Crystal  Space group  System  Method  Remark  Result
gas-phase reaction Cu(OiPr) → Cu(OH) + propene  -  -  transition-state theory on ωB97M(2)//ωB97M-V  not checked against measurements  log10 of the high-pressure-limit rate constant in s⁻¹ at 200 °C -12.3; log10 of the high-pressure-limit rate constant in s⁻¹ at 300 °C -7.7; log10 of the high-pressure-limit rate constant in s⁻¹ at 400 °C -4.5
diamond cubic Si  Fd-3m  defect pair of an As substitutional and a Si vacancy, charge 0, spin 1/2, about Cs symmetry, nucleus: As with 3 Si at 2.40 to 2.41 Å, part of the defect, 3.75 Å from the atom with the most spin  DD-PBE0 on HSE06 geometries  -  quadrupole coupling constant e²qQ/h of ⁷⁵As -85.2 MHz; net spin within the atom's Voronoi cell 0.013 electrons
the reaction Al(CH3CH(CH2)CH3)2* → Al(CH3CH(CH2)CH3)* + CH3CH(CH2)CH3* on Al-terminated γ-TiAl(110)  -  -  harmonic transition-state theory on r2SCAN+rVV10//rev-vdW-DF2  the same calculation in rev-vdW-DF2 missed its lab check on barriers; no saddle, as the path falls straight to the products; the slab's lower magnetic state isn't used  log10(kf/s⁻¹) at 200 °C 12.2; log10(kf/s⁻¹) at 300 °C 12.3; log10(kf/s⁻¹) at 400 °C 12.3; log10(k_rev/s⁻¹) at 300 °C, per site at unit coverages 11.2
amorphous Si₃N₄ surface with 4.3 NH₂ nm⁻² and 4.3 NH nm⁻²  -  reaction N-[C4H8O]* + Ru(EtCp)(dmpd) → N-Ru(EtCp)* + [C4H8O]dmpd* (Ru(EtCp)(dmpd) = (2,4-dimethylpentadienyl)(ethylcyclopentadienyl)ruthenium) at a full inhibitor layer of butanal (bound by butanal → C4H8O*; 0.9 per nm²), 1.16 nm² cell, gas at 10 Pa  transition-state theory on r2SCAN+rVV10  not checked against measurements; crowded by its periodic images; from a constrained structure, not a true saddle; its edge-sharing tetrahedra may be unusually reactive; one patch of a glass that a learned potential made; the final products' energy is unknown; the slab has a lower form; with estimated vibrations  log10 of the site-normalised net rate (s⁻¹) at 150 °C, parallel reactions not considered -66.7; log10 of the site-normalised net rate (s⁻¹) at 250 °C, parallel reactions not considered -54.1; log10 of the site-normalised net rate (s⁻¹) at 350 °C, parallel reactions not considered -45.5
SiHI₂* dissociation to SiHI* and I* on Mo/Si-terminated t-MoSi₂(110)  -  -  harmonic transition-state theory on RPBE//rev-vdW-DF2  -  log10(kf/s⁻¹) at 200 °C 10.5; log10(kf/s⁻¹) at 300 °C 10.9; log10(kf/s⁻¹) at 400 °C 11.2; log10(k_rev/s⁻¹) at 300 °C, per site at unit coverages 11.1
F⁻ production by DEA to gas-phase IrF₂Cl with IrFCl as the neutral fragment  -  -  PBE0-D3(BJ)//ωB97X-D3(BJ)  not checked against measurements  thermodynamic threshold (T = 0 K) 0.11 eV
Cl-substituted a-InGaZnO₄ (initially bare, 3.4 O nm⁻² replaced, 2 Cl for each)  -  removal of one surface atom as InCl3(g), 1.16 nm² cell  rev-vdW-DF2//r2SCAN+rVV10  not checked against measurements; a rebuilt layer, which a real surface needn't reach; an upper bound; one patch of a glass that a learned potential made  minimum removal energy over the sites sampled, any ligands coming from the surface 3.75 eV
wurtzite Ga0.75Sc0.25N with Y on 16.7% of the cation sites  -  stress-free, one quasi-random Ga28Sc12Y8N48 cell  r2SCAN+rVV10  not checked against measurements  electromechanical coupling coefficient k_t² 17.0 %